At the DFT-HSE06 level, a Ga vacancy near the interface between Al₂O₃ and As-terminated In₀.₅Ga₀.₅As(001) (2.4 Å into the In₀.₅Ga₀.₅As from interface 2, lower As-terminated (001) In₀.₅Ga₀.₅As surface against Al₂O₃, 4 As nearest neighbours) (remark: one site in one model; one charge is only metastable; the defect moves or rebonds away from this site; not converged with the cell's size; this method missed its lab check; includes rebonding) shows a trap energy E_T − E_v in In₀.₅Ga₀.₅As band-edge reference, vertical transition -2 → -1 of 0.04 eV, an energy gained by relaxing the defect in charge state -1 from the geometry of charge state -2 of 1.44 eV and a mass-weighted distortion ΔQ (-1/-2) of 26.6 amu^½ Å.